## hydroxylated anatase TiO2(001), with 4.7 terminal OH per nm², O atom (in C9H21O6Ti; bonded to 2 O) of the adsorbed product of the step O-Ti(OiPr)3* + O3 → O-Ti(OiPr)2(OCMe2-OOOH)* (earlier: Ti(OiPr)4 binds at O-H and loses OiPr as iPrOH), coverage 0.78 per nm²
r²SCAN ΔSCF on r²SCAN+rVV10 geometries results
remark: its lab check passed, but had no case like this; the real surface's full reconstruction is left out; the product may have lower forms
initial-state part of the O 1s shift (relative to the substrate's own line): 2.76 eV

## an adatom of Ti on free-standing monolayer GaSe
r²SCAN+rVV10 results
remark: the same atoms are lower as another defect; such values missed their lab check
transition level above valence band (+1/0): 0.69 eV
transition level below conduction band (+1/0): 1.90 eV
transition level relative to the vacuum level (+1/0): -5.39 eV
transition level above valence band (0/-1): 2.05 eV
transition level below conduction band (0/-1): 0.54 eV
transition level relative to the vacuum level (0/-1): -4.03 eV

## dissociation of adsorbed Al(CH₃O)I₂ into Al(CH₃O)I* and I* on Al-terminated Al₃Ta(110)
harmonic transition-state theory on rev-vdW-DF2 results
remark: this method missed its lab check on barriers
log10 of the forward rate constant in s⁻¹ (200 °C): 7.4
log10 of the forward rate constant in s⁻¹ (300 °C): 8.3
log10 of the forward rate constant in s⁻¹ (400 °C): 8.9
log10 of the backward rate constant in s⁻¹ (300 °C, per site at unit coverages): 12.0
log10 of the reaction probability per collision from the gas (300 °C): 0.0

## single Ru adatom on Cu(111) with Mn in a quarter of its top layer
RPBE results
remark: the same calculation in r2SCAN+rVV10 missed its lab check on metal adatoms; the program warned about an electronic state; functionals disagree on its spin; the added element's arrangement is assumed
adsorption energy from the free atom (negative if bound): -3.325 eV

## reaction Ru(dmbd)(CO)* → Ru(dmbd)* + CO* on Ru/Si-terminated CsCl-type RuSi(110), dmbd: 2,3-dimethylbutadiene
rev-vdW-DF2 results
remark: this method missed its lab check
activation barrier from the adsorbed reactant: 0.60 eV

## clean Ir(111), C atom (in C4H13NSi2; bonded to 3 H and Si; one of 4 alike) of reacted SiMe3(NHSiMe3) (split into C4H13NSi2 (on Ir) and 2 × CH3 (on Ir)), adsorbed at an areal density of 0.98/nm²
r²SCAN on r²SCAN+rVV10 geometries results
remark: other products may be lower; a charge-transfer final state, so the main line may lie higher
Bader charge of C (with the core hole, counting its charge): -1.35 e
adsorbate's gain of Bader electrons with the core hole (which overstates the charge transfer): 0.81

## Al solute at the bcc Mo Σ13 (510)[001] STGB, segregant areal density 1.32 nm^-2
r2SCAN results
remark: this method missed its lab check
segregation energy from its most stable site in bulk Mo (negative if bound) (most stable site): -0.31 eV

## aqueous SiCl₂(OH)-Cl + H2O reaction (Si-Cl cleavage), 3 additional explicit water molecules, pure water, associative mechanism
ωB97M-V/C-PCM//B3LYP-D4 results
remark: this method missed its lab check
Gibbs energy of the reactant complex relative to the separated reactants (25 °C): 9.0 kJ/mol
Gibbs energy of the first transition state relative to the separated reactants (Si-O forms, 25 °C): 35.6 kJ/mol
Gibbs energy of the first intermediate relative to the separated reactants (adduct, 25 °C): 19.0 kJ/mol
Gibbs energy of the second intermediate relative to the separated reactants (adduct, 25 °C): 9.2 kJ/mol
Gibbs energy of the third transition state relative to the separated reactants (Si-Cl breaks, 25 °C): 10.2 kJ/mol
Gibbs energy of the product complex relative to the separated reactants (25 °C): -27.4 kJ/mol